DFT results

| compound | space group | case | functional | remark | result |
|---|---|---|---|---|---|
| cubic HfMn | Fd-3m | - | PBEsol | - | formation energy per atom -0.21 eV/atom |
| orthorhombic HgPbSn2Te4 | Pmmm | copper on the tin site (CuSn), 1 out of 8 | r2SCAN | doubtful: the cells may differ in a second way, such as a distortion that only some of them made, so their differences needn't come from the stated change | substitution energy E_sub 1.06 eV |
| Ga5AlP5Sb | Pmm2 | neutral P vacancy (site 4 of 5), 24-atom cell, from the pure elements | r2SCAN | - | defect formation energy 3.07 eV |
| monoclinic AlB2N3 | Pm | sulfur on the nitrogen site (SN) (site 4 of 6), 1 out of 36 | r²SCAN+D3(BJ)-ATM | doubtful: the cell isn't fully relaxed | substitution energy E_sub 4.70 eV |
| Lu2Ge2O7 | C2/m | (110) surface, 10.7 Å film | PBEsol | - | ionization energy 6.84 eV |
| rhombohedral N2TaY(10-10) surface | R-3m | slab thickness = 4.6 Å | HSE06 | doubtful: it includes the strain energy of another functional's geometry | specific surface energy 2.14 J m⁻² |
| tetragonal InPd2Pu2(101) surface | P4/mbm | slab thickness = 3.5 Å | PET-OMat-S (machine-learned potential) | not the ground state | specific surface energy 0.98 J m⁻² |
| stage-2 C12Li | - | two-dimensional crystal, 1L | r²SCAN+D4 | - | density of electronic states g(E) within roughly 0.2 eV on either side of the Fermi level 0.160 states/eV per atom |
| trigonal Cl6CsMgTl(11-20) surface | P312 | slab thickness = 13.3 Å | r2SCAN | - | ionization energy 7.39 eV |
| triclinic BiIrO4 | P-1 | neutral vacant bismuth site (VBi), 36-site supercell | PBEsol | - | density of electronic states g(E) within roughly 0.4 eV on either side of the Fermi level 0.629 states/eV per atom |
| monoclinic Br3FFr6H2 | Cm | - | HSE06 | - | Fr3HF2–Fr3HBr2 mixing energy (P-3m1 endmembers as reference) 22.11 meV per atom |
| orthorhombic Al3As4Ga3P2 | Pmm2 | silicon on the arsenic site (SiAs) (next to 1 Al and 3 Ga), 12.5% Si doping | HSE06 | - | calculated largest energy gap near the Fermi level 1.310 eV; calculated HOMO-LUMO gap 0.000 eV |
| monoclinic HfPtZn | P21/m | - | r2SCAN | - | cell length a 4.331 Å; lattice constant b 5.233 Å; lattice constant c 4.987 Å; density ρ 14.32 g/cc; average nearest-neighbor distance 2.690 Å; mean bond length at the Zn site for 12-fold coordination 2.876 Å |
| cubic In7Pt3 | Im-3m | manganese on the platinum site (MnPt), 1 out of 12 | PBEsol | - | density of electronic states g(E) within roughly 0.4 eV on either side of the Fermi level 0.311 states/eV per atom; spin polarization near the Fermi level -19.17 %; maximum atom-resolved spin moment 3.065 μB |
| tetragonal Co2CuNi | I-4m2 | - | r2SCAN | - | cell length a 3.630 Å; lattice constant c 6.630 Å |
| tetragonal CuSbTi(100) surface | I4/mmm | slab thickness = 11.6 Å | r²SCAN+SOC | - | workfunction 4.40 eV |